DFT results

RPBE ΔSCF on r2SCAN+rVV10 geometries run on bare cubic TaN(100), distorted, surface Ta atom (bonded to 5 N, and to N of the adsorbate; 0.5 Å below the adsorbate-free surface's top heavy atom; one of 3 alike) beside intact adsorbed benzotriazole, coverage 0.65 per nm² (remark: its lab check passed, but had no case like this; the thin slab distorts; the surface is metastable, as it has a lower form; the slab is probably too thin, so it may be 0.4 eV off; its calibration, in a metal, may not carry over) finished: EB(Ta 4f7/2) (EF = 0, calibrated to one experimental line) = 23.78 eV
r2SCAN ΔSCF on r2SCAN+rVV10 geometries run on clean W(110), Ta atom (bonded to 5 N, and to 3 W of the surface) of intact adsorbed Ta(NMe2)5, coverage 0.88 × 10¹⁴ cm⁻² (remark: its lab check passed, but had no case like this; partly dissociated, with a bond stretched by over 18%; its calibration, in a metal, may not carry over; at best metastable, as a reacted form is lower; less sure for a transition metal in a compound) finished: EB(Ta 4f7/2) (EF = 0, calibrated to one experimental line) = 23.90 eV
PBEsol ΔSCF on r2SCAN+rVV10 geometries run on bare Ta(110), surface Ta atom (bonded to 10 Ta, and to N of the adsorbate; 0.1 Å above the adsorbate-free surface's top heavy atom; one of 2 alike) beside the adsorbed product of the step N2H4 → NHNH2* + H* (N2H4 dissociates at a bond to H), coverage 0.81 per nm² (remark: the product may have lower forms) finished: EB(Ta 4f7/2) (EF = 0, calibrated to one experimental line) = 21.98 eV, Ta 4f7/2 BE shift from the substrate signal = 0.42 eV
PBEsol ΔSCF on r2SCAN+rVV10 geometries run on amorphous Ta₂O₅ with 4.7 OH groups/nm², surface Ta atom (bonded to 5 O, and to O of the adsorbate; 1.9 Å below the adsorbate-free surface's top heavy atom) beside reacted acetic acid (split into C2H3O2 (on Ta) and H (on O)), coverage 0.79 × 10¹⁴ cm⁻² (remark: its lab check passed, but had no case like this; one small patch, and a learned potential made the glass; the surface is metastable, as it has a lower form; its calibration, in a metal, may not carry over; other products may be lower; less sure for a transition metal in a compound) finished: Ta 4f7/2 BE (vs. E_vac of the adsorbate-free surface, one-point calibration to experiment) = 30.57 eV
HSE06 ΔSCF on r2SCAN+rVV10 geometries run on NH₂/NH-terminated β-Si₃N₄(0001) with 6.0 NH₂ nm⁻² and 6.0 NH nm⁻², Ta atom (in C8H21N3Ta; bonded to 3 N, and to N of the surface) of the adsorbed product of the step N-Ta(NtBu)(NEt2)2* + NH3 → N-Ta(NtBu)(NH2)(NEt2)* + HNEt2 (earlier: Ta(NtBu)(NEt2)3 binds at N-H and loses NEt2 as HNEt2), coverage 0.67 × 10¹⁴ cm⁻² (remark: its lab check passed, but had no case like this; its calibration, in a metal, may not carry over; the product may have lower forms; less sure for a transition metal in a compound) finished: Ta 4f7/2 BE (vs. E_vac of the adsorbate-free surface, one-point calibration to experiment) = 28.31 eV
PBEsol ΔSCF on r2SCAN+rVV10 geometries run on bare (010) surface of NiSi (space group Pnma, b < a and b < c), Ta atom (bonded to 5 F, and to Ni of the surface) of intact adsorbed TaF5, coverage 0.89 × 10¹⁴ cm⁻² (remark: its lab check passed, but had no case like this; the thin slab distorts; the surface is metastable, as it has a lower form; partly dissociated, with a bond stretched by over 18%; its calibration, in a metal, may not carry over; at best metastable, as a reacted form is lower; less sure for a transition metal in a compound) finished: EB(Ta 4f7/2) (EF = 0, calibrated to one experimental line) = 25.94 eV